[PBEsol] PdAu4Ag [F-43m]: atomic volume = 17.9 A^3/atom
[r2SCAN] Fe2 Ga1 Hf2 Ir2 Tl1 [No. 115]: DOS near E_F (about ±0.4 eV) = 0.403 states/eV per atom
[TM] Ni1 Rh1 Ru4 Ta2 [No. 123]: DOS near E_F (about ±0.2 eV) = 0.933 states/eV per atom
[PBEsol] Rb2KHg3Sb2 [R-3m]: enthalpy of formation = -0.15 eV/atom